First-principles data

[r2SCAN] Zr2SbP (P63/mmc): field gradient Vzz (Zr) = -1.93 ×10²¹ V/m², field gradient's asymmetry (Zr) = 0.00, quadrupole coupling size (Zr) = 8.20 MHz, highest NQR line (Zr) = 2.46 MHz, field gradient Vzz (Sb) = -5.01 ×10²¹ V/m², field gradient's asymmetry (Sb) = 0.00